crystal & system & theory & remark & reaction energy from separated reactants to separated products [eV] \\
\hline
a Ge dangling bond (backed by three Ge) near the interface of SiO2 on Ge(001) & 0.7 Å into the Ge from interface 1, total charge 0, reaction: Ge• + HCl → Ge-Cl + H & r2SCAN+rVV10 & one path at one site in one model; an end point may not be fully relaxed; not checked against measurements & 1.28 \\
interfacial Si dangling bond with two Si and one Ge neighbours at SiO2 on Si0.5Ge0.5(001) coherently strained to Si & 0.8 Å into the Si0.5Ge0.5 from interface 2, total charge 0, reaction: Si• + HCl → Si-Cl + H & LC-ωPBE & one path at one site in one model; not checked against measurements & 1.10 \\
Ga dangling bond back-bonded to three As atoms near the Al2O3/In0.5Ga0.5As(110) interface & 0.8 Å into the In0.5Ga0.5As from interface 2, the lower (110) face of In0.5Ga0.5As against Al2O3, total charge 0, reaction: Ga• + H2 → Ga-H + H & RPBE & one path at one site in one model; may include a change elsewhere in the stack; not checked against measurements & 1.77 \\